Calculated properties

With PET-OMat-S (machine-learned potential), we obtain for AgGa3As2Te2 [P-4m2] a bulk modulus K of 48 GPa.
With PET-OMAD-S (machine-learned potential), we obtain for In3Ga2AlSb6 [C222] a bulk modulus K of 43 GPa.
With MACE-MPA-0 (machine-learned potential), we obtain for SrIrGe2 [R-3m] a bulk modulus K of 81 GPa.
Calculations on MoSiGe [P3_212] with HSE06 yield a bulk modulus K of 210 GPa.
With HSE06, we obtain for PdTl2Br6 [Fm-3m] a bulk modulus K of 14 GPa.
With GGA-PBEsol, we obtain for Ag2AuSbTe4 [I-42m] a bulk modulus K of 51 GPa.
Calculations on Cd3MgTe4 [P-4m2] with PET-OMAD-S (machine-learned potential) yield a bulk modulus K of 39 GPa.
Calculations on Rb2TeO4 [I4/mmm] with PET-OMat-S (machine-learned potential) yield a bulk modulus K of 47 GPa.
Calculations on half-Heusler ZrRhBi with PET-OMat-S+D3(BJ) (machine-learned potential) yield a bulk modulus K of 152 GPa.
With PET-OMat-S+D3(BJ) (machine-learned potential), we obtain for RbBaBi [P4/nmm] a bulk modulus K of 14 GPa.
With MACE-MPA-0 (machine-learned potential), we obtain for YInS2 [P6_3/mmc] a bulk modulus K of 33 GPa.
Calculations on TiOs2Sn [Fm-3m] with SevenNet-l3i5 (machine-learned potential) yield a bulk modulus K of 251 GPa.
Calculations on Ca2N2S [C2/c] with HSE06 yield a bulk modulus K of 55 GPa.
Calculations on In7NP6 [R3m] with GGA-PBEsol yield a bulk modulus K of 70 GPa.
Calculations on Ca4PBr5 [C2/m] with PET-OMat-S (machine-learned potential) yield a bulk modulus K of 21 GPa.
Calculations on Hf3NbAl2C2 [P3m1] with PET-MAD-S 1.6 (machine-learned potential) yield a bulk modulus K of 140 GPa.
With r²SCAN, we obtain for Mn5As [Cmmm] (remark: doubtful: it relaxed to a cell whose proportions differ from the given one's by over 8%) a bulk modulus K of 61 GPa.
Calculations on SrTa2Pt2 [I4/mmm] with GGA-PBEsol yield a bulk modulus K of 126 GPa.
With LDA, we obtain for Cu2InAlO4 [P2/m] a bulk modulus K of 170 GPa.
With MACE-MPA-0 (machine-learned potential), we obtain for Na3AuO [Pm-3m] a bulk modulus K of 35 GPa.
With HSE06, we obtain for TaRhRuCu [F-43m] a bulk modulus K of 250 GPa.
Calculations on TiMo2Pt [Ama2] with GGA-PBEsol yield a bulk modulus K of 247 GPa.
Calculations on CaInGeH [P3m1] with SevenNet-0 (machine-learned potential) yield a bulk modulus K of 38 GPa.
With GGA-PBEsol, we obtain for La2MnZnN [P4/mmm] a bulk modulus K of 84 GPa.
With HSEsol, we obtain for InAuSn [F-43m] a bulk modulus K of 79 GPa.
Calculations on MgGa2GeN4 [I-42m] with PET-OMat-S (machine-learned potential) yield a bulk modulus K of 155 GPa.
With PET-OMAD-S (machine-learned potential), we obtain for K2SCl4Br2 [I4/m] a bulk modulus K of 13 GPa.
Calculations on SrAuCuGe2 [I-4m2] with LDA yield a bulk modulus K of 91 GPa.
With GGA-PBEsol, we obtain for LaTi2Si4 [I4/mmm] a bulk modulus K of 120 GPa.
With N12, we obtain for LuCuO2 [R-3m] a bulk modulus K of 133 GPa.
Calculations on In4BSb5 [R3m] with SevenNet-0 (machine-learned potential) yield a bulk modulus K of 36 GPa.
Calculations on TiZrMoIr [F-43m] with GGA-PBEsol yield a bulk modulus K of 206 GPa.